binary-encounter-Bethe (BEB) theory on Hartree-Fock orbitals with an ωB97M-V threshold gives gaseous YHCl2 (name: dichlorohydridoyttrium) (remark: not checked against measurements; Hartree-Fock's electronic state may differ from DFT's) a peak value of the total electron ionisation cross-section Q_ion of 10.9 Å² and a position of the maximum in the electron ionisation cross-section of 67 eV. r²SCAN-D4//ωB97X-D3(BJ) gives the gas-phase dissociation XeF4 → XeF3 + F (remark: not checked against measurements) a BDE at 0 K of 2.41 eV. r²SCAN+rVV10//rev-vdW-DF2 gives the reaction OH* → H* + O* on Mo(111) (remark: the same calculation in rev-vdW-DF2 missed its lab check) an activation energy from the adsorbed reactant of 0.98 eV. ωB97M-V without VV10//ωB97X-D3(BJ) gives gaseous Sn(NMe2)3 (name: tris(dimethylamido)tin) (remark: not checked against measurements) a mean static electronic polarisability of 24.5 Å^3. HSE06 predicts that an interstitial tantalum atom (Taᵢ) in β-Si₃N₄ (charge +1, spin 1, about S6 symmetry, nucleus: N with 3 Si at 1.76 to 1.77 Å and 1 Ta at 2.41 Å, 2.41 Å from the atom with the most spin, mean of 6 alike) has an isotropic ¹⁴N hfcc of -0.69 MHz, an axial part b of the ¹⁴N hyperfine interaction (A∥ = a_iso + 2b) of -0.18 MHz, a ¹⁴N nuclear quadrupole coupling constant of -1.30 MHz, a quadrupolar asymmetry parameter ηQ of 0.25, an atomic spin population (Voronoi partitioning) of 0.027 electrons and a site-projected net spin of p character (PAW sphere) of -0.004 electrons. a collision-limit estimate on ωB97M(2)//PBE0-D3(BJ) predicts that the gas-phase reaction B(OiPr)3 → B(OiPr)2 + OiPr (remark: not checked against measurements) has a common logarithm of an upper bound on the high-pressure-limit rate constant in s⁻¹ at 200 °C of -41.9, a common logarithm of an upper bound on the high-pressure-limit rate constant in s⁻¹ at 300 °C of -30.9 and a common logarithm of an upper bound on the high-pressure-limit rate constant in s⁻¹ at 400 °C of -23.1. PBEsol predicts that polar orthorhombic (Pca21) Hf0.5Zr0.5O2 with Ta on 3.12% of the cation sites and N on 1.56% of the anion sites (stress-free, one quasi-random Zr16Hf15TaO63N cell, uniform polarization reversal with the polar and spacer layers swapping roles) (remark: not checked against measurements; another path to the same state is lower) has an energy barrier for polarization reversal of 95.2 meV per formula unit. LAK on r²SCAN geometries gives an O atom (bonded to 1 In, 1 Ga and 2 Zn; to 1 Ga and 2 Zn without the defect; 2.56 Å from the defect) at an O vacancy (charge +2; the missing O was bonded to 1 In, 1 Ga and 1 Zn; nearest metals Ga at 1.9 Å, In at 2.1 Å, Zn at 2.3 Å, Zn at 3.2 Å and Zn at 3.3 Å) in amorphous In-Ga-Zn oxide (In:Ga:Zn = 1:1:4) (remark: such values missed their lab check; a learned potential made the glass; includes a lasting rearrangement of the glass) a NQCC C_Q for ¹⁷O of 3.56 MHz. HSE06 gives SrAu₃Al₂ [No. 62] (r²SCAN geometry, b < c < a setting) an a-axis ρ₀λ figure of merit in the constant-mean-free-path approximation of 25.5 ×10⁻¹⁶ Ω m², a b-axis ρ₀λ figure of merit in the constant-mean-free-path approximation of 19.1 ×10⁻¹⁶ Ω m², a ρλ along the c axis at constant λ of 22.8 ×10⁻¹⁶ Ω m² and a product of bulk resistivity and electron mean free path ρ0λ (constant λ, conductivity averaged over directions) of 22.1 ×10⁻¹⁶ Ω m². B2GP-PLYP-D3(BJ)//ωB97X-D3(BJ) gives AlCl(NH₂)⁻ formation through loss of neutral NH₂ in DEA to gaseous AlCl(NH₂)₂ (remark: not checked against measurements) a thermodynamic threshold (T = 0 K) of 2.92 eV. ωB97M-V//ωB97X-D3(BJ) predicts that the gas-phase dissociative ionization e⁻ + MoCl3I → MoCl3⁺ + I + 2 e⁻ (remark: not checked against measurements) has a thermodynamic threshold (T = 0 K) of 11.02 eV. rev-vdW-DF2 predicts that CO_ad on the Si termination of tetragonal MoSi₂(112) already bearing O adatoms at an areal density of 7.3 nm⁻² (simulation cell of 1.24 nm² in the surface plane) (remark: this method missed its lab check on clean surfaces; the surface itself rearranges; the layer rearranges into a lower form than its reference; the layer has a lower arrangement that the search missed; may include a further rebuilding of the surface) has a binding energy to the surface (negative if bound) of -1.10 eV and a change in adsorption energy relative to the clean surface (positive = weaker binding) of -0.34 eV. PBE0-D3(BJ)//ωB97X-D3(BJ) predicts that the gas-phase ion-pair formation e⁻ + CH2=C=O → CHCO⁺ + H⁻ + e⁻ (parent molecule: ketene) (remark: not checked against measurements) has a thermodynamic threshold (T = 0 K) of 13.66 eV. ωB97M-V//ωB97X-D3(BJ) predicts that the reactant adduct in the vapor-phase ligand-exchange step MoO₂F₂ + Al(CH₃)₂Cl → MoO₂ClF + Al(CH₃)₂F (total electron spin 0) (remark: not checked against measurements) has an enthalpy minus the summed enthalpies of the isolated reactants, all at 298 K of -90.3 kJ/mol. r²SCAN-D4//ωB97X-D3(BJ) gives the GeHFCl + F channel of gas-phase GeHF₂Cl dissociation (remark: not checked against measurements) a BDE at 0 K of 5.28 eV. r²SCAN+rVV10 gives polar orthorhombic (Pca21) Hf0.5Zr0.5O2 with In on 18.8% of the cation sites and compensating vacancies on 4.69% of the O sites (stress-free, one quasi-random Hf13Zr13In6O61 cell) (remark: the polar phase is strongly distorted; a more distorted form of the stress-free polar phase is lower) a mean BEC of In of 3.60 e, a mean BEC of Hf of 5.18 e, a mean BEC of Zr of 5.25 e and a mean BEC of O of -2.58 e.